Computed values

RuCo2Ni2Al5 (R3m) by PBEsol+DMFT → computed Eg 0.00 eV
Fe2AuPdNi4 (P4/mmm) by HSE06 → computed Eg 0.00 eV
D024 TiPt3 (P63/mmc), +2% (0001) biaxial strain by revTPSS → computed Eg 0.00 eV
C18H12CuS12 (P-1), +0.75% (010) biaxial strain by HSE06+D3(BJ) → computed Eg 0.00 eV